At the DFT-r2SCAN level, Ba2Zn3F10 (space group C2/m) shows a ρ of 5.37 g/cc, a decomposition energy (negative if stable) of -1 meV atom⁻¹ and a crystal binding energy relative to isolated atoms of 4.41 eV/atom. At the r²SCAN+U level, MoO$_{5}$Y$_{2}$ (space group Pnma) shows a ρ of 6.46 g/cc and a decomposition energy (negative if stable) of 33 meV atom⁻¹.